At the transition-state theory on ωB97M-V//r²SCAN+rVV10 level, H2 adsorbed on a full inhibitor layer of butylphosphonic acid (bound by BuPO3H2 + OH* → PC4H10O3* + H2O; 3.4 per nm²) on a-SiO₂ (4.1 OH/nm²) (1.45 nm² surface unit cell, gas-phase pressure of 10 Pa) (remark: r2SCAN+rVV10 missed its lab check on layers' densities and losses; one patch of a glass that a learned potential made; the slab has a lower form) shows a log₁₀ of the equilibrium fractional surface coverage of the undissociated molecule at 250 °C, reactions excluded of -7.5.